DFT results

rutile GeO₂ (P4₂/mnm, tetragonal), Rh dopant on a Ge site, charge 0, spin 1/2, about D2h symmetry | HSE06 | summed spin population Σρ(Ge): -0.01 electrons | summed spin population Σρ(O): 0.32 electrons | summed spin population Σρ(Rh): 0.69 electrons